## β-WO3 in Pbcn, -3% (001) biaxial strain, out-of-plane dimension fixed
r²SCAN+rVV10+SOC results
calculated band gap: 2.05 eV
lab value: unstrained WO3 (phase not stated): band gap = 2.8 eV (indirect, approximate)

## CaCuAuSn2 in P2/c
SevenNet-0 (machine-learned potential) results
volume: 23.4 Å³ per atom

## RbCN in Pmmn
MACE-MPA-0 (machine-learned potential) results
formation energy: -0.29 eV per atom
lab value: RbCN (Fm-3m): formation enthalpy = -117 kJ/mol (298.15 K)

## LaMn2GeSi in I4mm, +1.5% biaxial strain in the (001) plane, other dimensions held
DFT (PBEsol) results
calculated band gap: 0.00 eV